DFT-r2SCAN run on orthorhombic NiSi (Pnma, no. 62), Rh diffusion via vacancies, initial Rh substitution on the Si sublattice with an Si vacancy, most stable pair places Rh on a Ni site, setting b < a < c finished: Bader charge on Rh at the saddle point = -0.38 e, Rh magnetic moment at the saddle point = 0 μB, relaxation volume at the saddle point = -6.5 Å³, shortest Rh–Ni separation in the transition-state geometry = 2.48 angstrom, shortest Rh–Si separation in the transition-state geometry = 2.54 angstrom
DFT-r2SCAN run on trigonal Nb₂N (P3̄1m, no. 162), Rh interstitial finished: Bader charge on Rh = -1.08 e, Rh site moment, m(Rh) = 0 μB, V_rel = 15.5 Å³, nearest Rh–Nb separation = 2.41 angstrom, nearest Rh–N separation = 2.62 angstrom
DFT-r2SCAN run on Rh_i in amorphous Ta₃N₅, net charge +1, mean of the cells (remark: a learned potential made the glass) finished: q_Bader(Rh) at the migration saddle = 0.39 e, total spin magnetic moment at the top of the migration barrier = 0.0 μB, nearest-neighbour distance of Rh at the migration saddle point = 1.94 angstrom, E_strain(TS) of the amorphous host, migration = 1.88 eV
r²SCAN on r²SCAN+rVV10 geometries run on Rh(111) (clean surface), surface Rh atom (bonded to 9 Rh, and to Ru of the adsorbate; level with the adsorbate-free surface's top heavy atom; one of 2 alike) beside intact adsorbed Ru(EtCp)2, coverage 1.01 × 10¹⁴ cm⁻² (remark: partly dissociated, with a bond stretched by over 18%) finished: atoms-in-molecules (AIM) charge on Rh in the ground state = -0.10 e, Rh Bader charge (core-hole state, incl. hole charge) = -0.21 e
DFT-r2SCAN run on Rh_i in amorphous SnO₂, net charge +3, mean of the cells (remark: a learned potential made the glass; charge or spin leaves the guest in some cells) finished: Q_Bader(Rh) at the initial minimum of the migration path = 1.48 e, net magnetic moment (spin) before the hop = 1 μB, nearest-neighbour distance of Rh in the initial state of migration = 1.93 angstrom, initial-state strain energy of the glass matrix for migration = 4.53 eV
DFT-r2SCAN run on Rh_i in amorphous Sc₂O₃, net charge +3, mean of per-cell minimum-energy sites (remark: a learned potential made the glass) finished: Bader charge of Rh = 1.24 e, M_tot = 0.0 μB
DFT-r2SCAN run on Rh_i in amorphous HfAl₂O₅, net charge -1, mean of per-cell minimum-energy sites (remark: a learned potential made the glass) finished: Bader charge of Rh = -0.56 e, M_tot = 0.0 μB
DFT-r2SCAN run on hexagonal Ti₂AlN (P6₃/mmc, no. 194), Rh diffusion via vacancies, substitutional on the Al site, paired with V_Al finished: net atomic charge of Rh from Bader analysis, lowest-energy state = -2.27 e, m_Rh, lowest-energy state = 0.04 μB, ΔV_rel (ground state) = -2.0 Å³, d_min(Rh-Ti) in the lowest-energy configuration = 2.77 angstrom, d_min(Rh-Al) in the lowest-energy configuration = 2.81 angstrom